Simulation summary

HSE06 run on (0 1 0)-oriented orthorhombic Lu2S2Te surface in Immm, #71, 10.4 Å film finished: surface energy = 0.39 J m-2
PET-MAD-S 1.6 (machine-learned potential) run on (1 0 0)-oriented orthorhombic FH3K2Mg surface in Immm, #71, 9.9 Å film finished: surface energy = 0.43 J m-2
HSE12s run on (0 1 0)-oriented orthorhombic Al3Ir surface in Cmcm, #63, 9.5 Å film (remark: doubtful: it includes the strain energy of another functional's geometry) finished: surface energy = 1.60 J m-2
PET-OMat-S (machine-learned potential) run on (11-20)-oriented trigonal ordered Sr0.5Ca0.5AuSn surface in P-3m1, #164, 7.2 Å film finished: surface energy = 0.72 J m-2